Simulation summary

Calculations on a substitutional Au impurity (Au_{Si}) in c-silicon (charge +1, spin 1, about Cs symmetry, nucleus: Si with 4 Si at 2.35 to 2.36 Å, 5.94 Å from the atom with the most spin, mean of 2 alike) with DD-PBE0 on HSE06 geometries (remark: the ground state is unsure) yield a net spin on the atom (in its Voronoi cell) of 0.033 electrons.
With r²SCAN on HSE06 geometries, we obtain for a vacancy–F defect pair (V_{Si}–F_{C}) in 4H-silicon carbide [P6₃mc, hexagonal] (4H polytype, charge +2, spin 3/2, on the hexagonal site of Si and the quasi-cubic site of C, about Cs symmetry, nucleus: Si with 4 C at 1.85 to 1.90 Å, 1.85 Å from the atom with the most spin, mean of 2 alike, the higher in isotropic coupling's size of 2 such) (remark: a state with opposed spins is lower; not HSE06's ground state) a net spin on the atom (in its Voronoi cell) of 0.007 electrons.
With DD-PBE0 on HSE06 geometries, we obtain for a Sc-on-Si substitution (Sc_{Si}) in alpha-quartz silicon dioxide [P3₂21, trigonal] (charge 0, spin 1/2, about C1 symmetry, nucleus: Si with 4 O at 1.59 to 1.63 Å, 4.18 Å from the atom with the most spin) (remark: HSE06, which gave the structure, may spread the hole too far) a net spin on the atom (in its Voronoi cell) of 0.000 electrons.
With DD-PBE0 on HSE06 geometries, we obtain for a N-on-O substitution (N_{O}) in orthorhombic hafnia [Pca2₁, orthorhombic] (charge 0, spin 1/2, on the O site with 3 Hf at a mean 2.10 Å, about C1 symmetry, nucleus: Hf with 1 N at 2.10 Å and 6 O at 2.11 to 2.24 Å, 2.1 Å from the atom with the most spin) (remark: the electron may be partly the host's own) a net spin on the atom (in its Voronoi cell) of -0.002 electrons.
Calculations on a H–C defect pair (Hᵢ–C_{Si}) in β-silicon nitride (charge 0, spin 1/2, about Cs symmetry, nucleus: Si with 4 N at 1.73 Å, 4.87 Å from the atom with the most spin, mean of 2 alike) with HSE06 (remark: this charge is never the stable one) yield a net spin on the atom (in its Voronoi cell) of 0.001 electrons.